Computed values

strontium aluminum silicide SrAl$_{3}$Si in No. 107
functional: the RPA on the bulk modulus (on r2SCAN's orbitals)
RPA bulk modulus: 61 GPa